Computed values

Compound	Space group	Case	Method	Remark	Result
CuNb₃O₈	No. 14	-	HSE06 + spin-orbit coupling	-	undoped Seebeck coefficient (third, 900 K) 119 μV/K
SbScV	No. 62	-	DFT (r2SCAN)	The state that began with all its spins parallel has lost its moments, and lies 143 meV per spin above this order in r2SCAN, which is far less than parallel spins do in the model. So its spins don't follow the model, and none of these values can be relied on	Neel temperature 625 K; fastest magnon speed 98 km/s; slowest magnon speed 71 km/s
Au₃Pd₃Sc₂	No. 155	-	DFT (r2SCAN)	-	field gradient Vzz (Au) -19.5 ×10²¹ V/m²; field gradient's asymmetry (Au) 0.86; quadrupole coupling size (Au) 258 MHz; highest NQR line (Au) 144 MHz
Ruddlesden-Popper Ca₄O₁₀Ti₃	-	electron carriers	r2SCAN + spin-orbit coupling	-	Seebeck coefficient at 300 K (doping 1e+18 per cm³) -561 μV/K; Seebeck coefficient at 300 K (doping 1e+19 per cm³) -365 μV/K; Seebeck coefficient at 300 K (doping 1e+20 per cm³) -179 μV/K; Seebeck coefficient at 300 K (doping 1e+21 per cm³) -39 μV/K
Al₉Co₄Y₁₁	No. 65	-	DFT (r2SCAN)	-	mean spins by Hirshfeld partitioning (Co) 0.98 μB
CsHgI₆La	No. 5	-	r2SCAN+rVV10	-	field gradient Vzz (Hg) -25.4 ×10²¹ V/m²; field gradient's asymmetry (Hg) 0.22; quadrupole coupling size (Hg) 238 MHz; highest NQR line (Hg) 120 MHz
IrPd₂Pt	No. 99	193Ir Mössbauer spectrum	DFT (r2SCAN)	-	quadrupole splitting (Ir) 0.12 mm/s; field gradient Vzz (Ir) 0.77 ×10²¹ V/m²; field gradient's asymmetry (Ir) 0.00
perovskite dysprosium orthochromite	-	-	DFT (r2SCAN)	-	Neel temperature without 4f moments 93 K; mean field temperature without 4f moments 130 K; Curie Weiss temperature without 4f moments -139 K; magnon bandwidth 24 meV; fastest magnon speed 8.1 km/s
kesterite-type Cu₂GeTe₄Zn	-	hydrogen interstitial	hybrid DFT (HSE06)	-	transition level above valence band (+1/-1) 0.33 eV; transition level below conduction band (+1/-1) 0.22 eV
Ir₂Mg₃Si₃	No. 62	-	DFT (r2SCAN)	-	field gradient Vzz (Ir) -16.2 ×10²¹ V/m²; field gradient's asymmetry (Ir) 0.72; quadrupole coupling size (Ir) 319 MHz; highest NQR line (Ir) 173 MHz
CaSn₅Te₆	No. 12	-	r2SCAN+rVV10	-	rms displacement along one axis at 298 K (Ca) 0.122 Å; rms displacement along one axis at 298 K (Sn) 0.148 Å; rms displacement along one axis at 298 K (Te) 0.116 Å
CrMg₂Pt₉	No. 123	-	r2SCAN + spin-orbit coupling	-	magnetic anisotropy constant 1.31 MJ/m³; magnetic anisotropy energy 1.5 meV per magnetic atom